Computed values

Q: What does SOGGA11 give for Ga5InCu2P4S4 (No. 121)?
A: The mixing energy relative to CuIn3P2S2 and CuGa3P2S2 in the P-4m2 structure is 13.90 meV atom⁻¹.

Q: What does SOGGA11 give for GaIn5Cu2P4S4 (No. 121)?
A: The mixing energy relative to CuIn3P2S2 and CuGa3P2S2 in the P-4m2 structure is -2.274 meV atom⁻¹.